Computed values

We ran r2SCAN meta-GGA on the 197Au Mössbauer spectrum of manganese gold selenide MnAuSe<sub>2</sub> (R-3m) and found that its nuclear quadrupole splitting of Au is -4.34 mm/s, its EFG tensor eigenvalue V<sub>zz</sub> for Au is -40.9 ×10²¹ V/m² and its EFG asymmetry parameter η at the Au site is 0.00.
We ran r2SCAN meta-GGA on the 197Au Mössbauer spectrum of Mg8Pt2Au (Immm) and found that its nuclear quadrupole splitting of Au is 1.68 mm/s, its EFG tensor eigenvalue V<sub>zz</sub> for Au is 13.8 ×10²¹ V/m² and its EFG asymmetry parameter η at the Au site is 0.99.
When the 197Au Mössbauer spectrum of Y2AuO4 (I4/mmm) is calculated with r2SCAN meta-GGA, the nuclear quadrupole splitting of Au is 4.43 mm/s, the EFG tensor eigenvalue V<sub>zz</sub> for Au is 41.8 ×10²¹ V/m² and the EFG asymmetry parameter η at the Au site is 0.00.
We ran r2SCAN meta-GGA on the 197Au Mössbauer spectrum of intermetallic Sr<sub>3</sub>Au<sub>2</sub>In<sub>3</sub> (Cmcm) and found that its nuclear quadrupole splitting of Au is 2.12 mm/s, its EFG tensor eigenvalue V<sub>zz</sub> for Au is 19.9 ×10²¹ V/m² and its EFG asymmetry parameter η at the Au site is 0.12.
When the 197Au Mössbauer spectrum of AuGeBi (C2) is calculated with r²SCAN+rVV10, the nuclear quadrupole splitting of Au is 3.10 mm/s, the EFG tensor eigenvalue V<sub>zz</sub> for Au is 29.1 ×10²¹ V/m² and the EFG asymmetry parameter η at the Au site is 0.17.
We ran r2SCAN meta-GGA on the 197Au Mössbauer spectrum of Ba2AuAl4Si3 (P-4m2) and found that its nuclear quadrupole splitting of Au is -2.63 mm/s, its EFG tensor eigenvalue V<sub>zz</sub> for Au is -24.8 ×10²¹ V/m² and its EFG asymmetry parameter η at the Au site is 0.00.
We ran r2SCAN meta-GGA on the 197Au Mössbauer spectrum of intermetallic Ba<sub>13</sub>Au<sub>2</sub> (P-1) and found that its nuclear quadrupole splitting of Au is -0.52 mm/s, its EFG tensor eigenvalue V<sub>zz</sub> for Au is -4.42 ×10²¹ V/m² and its EFG asymmetry parameter η at the Au site is 0.83.
We ran r2SCAN meta-GGA on the 197Au Mössbauer spectrum of nickel gold germanide NiAuGe<sub>2</sub> (P-3m1) and found that its nuclear quadrupole splitting of Au is -2.63 mm/s, its EFG tensor eigenvalue V<sub>zz</sub> for Au is -24.8 ×10²¹ V/m² and its EFG asymmetry parameter η at the Au site is 0.00.